BN (boron nitride) [F-43m, no. 216], -1% biaxial strain in the (001) plane by r2SCAN => computed E_gap 4.86 eV [expt.: unstrained BN (cubic, F-43m): band gap 6.0 eV (uncertainty 0.5 eV, X-ray emission spectra)]